Computed values

I-42m Zr3GeO8(101) on Fm-3m Pt(111) / r2SCAN+rVV10 (remark: an idealized interface; this method failed its lab check) / inverse interface capacitance with both electronic and lattice screening: 1.1 m²/F / excess equivalent oxide thickness Δteq with ions relaxed in the field: 0.4 Å
Si3N4(10-10) [P31c]/FeCo(110) [Pm-3m] junction / r2SCAN+rVV10 (remark: an idealized interface; this method failed its lab check) / inverse interface capacitance with both electronic and lattice screening: -0.8 m²/F / excess equivalent oxide thickness Δteq with ions relaxed in the field: -0.3 Å
Pnma CaZrO3(010) on Fm-3m Pt(100) / r2SCAN+rVV10 (remark: it rests on a soft mode; an idealized interface; this method failed its lab check) / inverse interface capacitance with both electronic and lattice screening: 0.2 m²/F / excess equivalent oxide thickness Δteq with ions relaxed in the field: 0.1 Å
Si2CN4(100) [Aea2]/Ni(110) [Fm-3m] junction / r2SCAN+rVV10 (remark: an idealized interface; this method failed its lab check) / inverse interface capacitance with both electronic and lattice screening: -1.3 m²/F / excess equivalent oxide thickness Δteq with ions relaxed in the field: -0.5 Å
ZrSiO4(110) [I4_1/amd]/TiN(100) [Fm-3m] junction / r2SCAN+rVV10 (remark: an idealized interface; this method failed its lab check) / inverse interface capacitance with both electronic and lattice screening: -0.4 m²/F / excess equivalent oxide thickness Δteq with ions relaxed in the field: -0.1 Å
SrF2(110) [Fm-3m]/Cu(110) [Fm-3m] junction / r2SCAN+rVV10 (remark: an idealized interface; this method failed its lab check) / inverse interface capacitance with both electronic and lattice screening: -1.4 m²/F / excess equivalent oxide thickness Δteq with ions relaxed in the field: -0.5 Å
I41/amd HfSiO4(101) on Fm-3m Ir(100) / r2SCAN+rVV10 (remark: an idealized interface; this method failed its lab check) / inverse interface capacitance with both electronic and lattice screening: 0.3 m²/F / excess equivalent oxide thickness Δteq with ions relaxed in the field: 0.1 Å
LaAlO3(110) [Pm-3m] (distorted by relaxation)/RuAl(110) [Pm-3m] junction / r2SCAN+rVV10 (remark: an idealized interface; this method failed its lab check) / inverse interface capacitance with both electronic and lattice screening: 0.4 m²/F / excess equivalent oxide thickness Δteq with ions relaxed in the field: 0.1 Å
Pbca HfO2(011) on P4/mmm TiAl(101) / r2SCAN+rVV10 (remark: an idealized interface; this method failed its lab check) / inverse interface capacitance with both electronic and lattice screening: -0.5 m²/F / excess equivalent oxide thickness Δteq with ions relaxed in the field: -0.2 Å
BN(110) [F-43m]/NiSi2(110) [Fm-3m] junction / r2SCAN+rVV10 (remark: an idealized interface; this method failed its lab check) / inverse interface capacitance with both electronic and lattice screening: -4.3 m²/F / excess equivalent oxide thickness Δteq with ions relaxed in the field: -1.5 Å
Ca(OH)2(0001) [P-3m1]/Ir(111) [Fm-3m] junction / r2SCAN+rVV10 (remark: an idealized interface; this method failed its lab check) / inverse interface capacitance with both electronic and lattice screening: -6.4 m²/F / excess equivalent oxide thickness Δteq with ions relaxed in the field: -2.2 Å
LaAlO3(01-12) [R-3c]/Nb(100) [Im-3m] junction, which rearranged / r2SCAN+rVV10 (remark: an idealized interface; this method failed its lab check) / inverse interface capacitance with both electronic and lattice screening: 0.5 m²/F / excess equivalent oxide thickness Δteq with ions relaxed in the field: 0.2 Å